Crystal  System  Functional  Remark  Final-state energy, EFS, with the bare neutral site and H2 in the gas phase as the energy zero [eV]
regular bond between Al and O near the interface of amorphous Al2O3 on monolayer MoS2  2.1 Å into the amorphous Al2O3 from interface 1, total charge 0, reaction: Al-O + H2 → Al-H + H-O  r²SCAN+rVV10  one path at one site in one model; may include a change elsewhere in the stack; the end differs between HSE06 and r2SCAN; not checked against measurements  2.06
an O vacancy near the interface of orthorhombic HfO2(100) on amorphous SiO2  1.9 Å into the amorphous SiO2 from interface 1, total charge 0, reaction: Si-Si + H2 → Si-H + H-Si  HSE06  one path at one site in one model; may include a change elsewhere in the stack; the products have a lower arrangement; not checked against measurements  0.60